Simulation summary

| compound | symmetry | case | method | remark | result |
|---|---|---|---|---|---|
| orthorhombic Ba3Sc(CO3)F7 | Cmcm | H(i) defect | HSE06 | - | ε(-/+) − E_v 4.40 eV; E_c − ε(-/+) 2.74 eV |
| cubic Y2O3 | Ia-3 | (Si(Y) + O(i)) complex | HSE06 | the host may rearrange around Si_Y–O_i(+3) | ε(+/3+) − E_v 0.83 eV; E_c − ε(+/3+) 4.83 eV |
| 2H-MoSe2 | - | F(Se) defect | HSE06 | - | ε(0/+) − E_v 0.60 eV; E_c − ε(0/+) 0.81 eV |
| HfZrO4 | Pc | F on O's site next to Ga on Hf's site, an ordered alloy | PBE0 | - | ε(0/+) − E_v 1.03 eV |